H2 adsorbed on Si-terminated PtSi(011) (axes b < a < c) precovered with 12.7 Pt per nm², slab cell with a surface area of 1.58 nm²; RPBE//rev-vdW-DF2 (remark: the same calculation in rev-vdW-DF2 missed its lab check on clean surfaces; the surface itself rearranges; the layer rearranges into a lower form than its reference; it may split as it lands; the layer is metastable); adsorption energy (negative if bound) 0.09 eV
atomic I adsorbed on Si-terminated IrSi(011) (axes b < a < c) precovered with 8.9 Cl per nm², 1.57 nm² cell; r²SCAN+rVV10//rev-vdW-DF2 (remark: the same calculation in rev-vdW-DF2 missed its lab check on clean surfaces); adsorption energy (negative if bound) -2.14 eV; change in adsorption energy from the clean surface (positive if weaker) 0.53 eV
cyclo-CH2CHCHCH2CHCHCHCH adsorbed on Rh(100); rev-vdW-DF2 (remark: this method missed its lab check); adsorption energy (negative if bound) -3.73 eV; formation energy (against CH4(g) and H2(g)) 5.72 eV
AlH(CH3)2 on RuAl(100) with Al termination and an F precoverage of 13.0 per nm², slab cell with a surface area of 1.07 nm²; optB88-vdW//rev-vdW-DF2 (remark: the same calculation in rev-vdW-DF2 missed its lab check on clean surfaces; the surface itself rearranges); adsorption energy (negative if bound) -1.81 eV
SiH2Cl2/CoSi2(111) (Si termination, PF3 precoverage 1.8 nm⁻²), slab cell with a surface area of 1.12 nm²; RPBE//rev-vdW-DF2 (remark: the same calculation in rev-vdW-DF2 missed its lab check on clean surfaces); adsorption energy (negative if bound) 0.19 eV; change in adsorption energy from the clean surface (positive if weaker) 0.01 eV
SiF4 adsorption on clean Ia-3 Y2O3(111), molecularly adsorbed at 0.52 per nm²; RPBE-D3//r²SCAN+rVV10 (remark: not checked against measurements; at best metastable, as a reacted form is lower in r2SCAN+rVV10); adsorption energy (negative if bound) -1.67 eV
HI on EtCp-precovered Mo(110) (2.3 EtCp/nm²), slab cell with a surface area of 1.75 nm²; optB88-vdW//rev-vdW-DF2 (remark: the same calculation in rev-vdW-DF2 missed its lab check on clean surfaces; an adsorbed state may be short-lived; only a state on top of the layer, and a chemisorbed one may have been missed); adsorption energy (negative if bound) -0.37 eV
IrCl3(ads) on CH3-precovered Ir(111) with a CH3 areal density of 7.8 × 10^14 cm⁻², slab cell with a surface area of 1.03 nm²; rev-vdW-DF2 (remark: this method missed its lab check on clean surfaces); adsorption energy (negative if bound) -2.35 eV
MoO2Cl2 on Mo3Si(110) with Si termination and an H precoverage of 14.8 per nm², slab cell with a surface area of 1.35 nm²; r²SCAN+rVV10//rev-vdW-DF2 (remark: the same calculation in rev-vdW-DF2 missed its lab check on clean surfaces; the layer rearranges into a higher form than its reference, and a lower one may exist; an adsorbed state may be short-lived); adsorption energy (negative if bound) -2.95 eV
RuF5(ads) on C2H5-precovered Ru(0001) with a C2H5 areal density of 4.9 × 10^14 cm⁻², slab cell with a surface area of 1.02 nm²; r²SCAN+rVV10//rev-vdW-DF2 (remark: the same calculation in rev-vdW-DF2 missed its lab check on clean surfaces; the layer rearranges into a higher form than its reference, and a lower one may exist; the layer has a lower arrangement that the search missed; the search may have missed a lower arrangement of the layer); adsorption energy (negative if bound) -4.88 eV; change in adsorption energy from the clean surface (positive if weaker) 0.04 eV
MeOH adsorbed on β-Si3N4(0001) with 6.0 Si-H and 6.0 NH per nm², molecularly adsorbed at 0.67 per nm²; r²SCAN+rVV10 (remark: not checked against measurements); adsorption energy (negative if bound) -0.50 eV
SiF4 on TaSi2(10-12) with Si termination and an Cl precoverage of 3.9 per nm², slab cell with a surface area of 1.53 nm²; optB88-vdW//rev-vdW-DF2 (remark: the same calculation in rev-vdW-DF2 missed its lab check on clean surfaces); adsorption energy (negative if bound) -0.36 eV; change in adsorption energy from the clean surface (positive if weaker) -0.06 eV
ZnEt2 adsorbed on bare zinc-blende ZnS(110), molecularly adsorbed at 0.82 per nm²; ωB97M-V//r²SCAN+rVV10 (remark: the same calculation in r2SCAN+rVV10 missed its lab check); adsorption energy (negative if bound) -1.06 eV
ZrCp(NMe2)3 adsorbed on aminated monoclinic HfO2(001), with 3.8 bridging NH2 and 3.8 bridging OH per nm², molecularly adsorbed at 0.95 per nm²; ωB97M-V//r²SCAN+rVV10 (remark: not checked against measurements; the surface is metastable, as it has a lower form); adsorption energy (negative if bound) -1.20 eV
Si3H8 adsorbed on Si-terminated tetragonal WSi2(112) precovered with 14.5 F per nm², 1.24 nm² cell; rev-vdW-DF2 (remark: this method missed its lab check on clean surfaces; the surface itself rearranges; the layer rearranges into a lower form than its reference; the layer has a lower arrangement that the search missed; may include a further rebuilding of the surface); adsorption energy (negative if bound) -0.38 eV; change in adsorption energy from the clean surface (positive if weaker) 0.17 eV
H2 on clean hexagonal La2O3(0001), molecularly adsorbed at 0.83 per nm²; rev-vdW-DF2//r²SCAN+rVV10; adsorption energy (negative if bound) -0.08 eV